Computed values

HSE06 run on AuCu I, W_Cu, 1 of 16 replaced finished: energy of substitution = 3.0 eV